Simulation summary

compound & space group & theory & shear modulus G [GPa] & modulus of elasticity [GPa] \\
\hline
BiNa$_{2}$SbSe$_{4}$ & P2$_{1}$/m & r2SCAN & 22 & 55 \\
KBa2SrTi2Ta2O12 & P63/mmc & r2SCAN & 92 & 232 \\
Ge$_{7}$Li$_{17}$Mg$_{5}$Pd$_{7}$Te$_{4}$ & R3m & r²SCAN+rVV10 & 27 & 70 \\
AuPt$_{2}$Sb$_{4}$YZr$_{2}$ & I$\bar{4}$2d & r2SCAN & 47 & 124 \\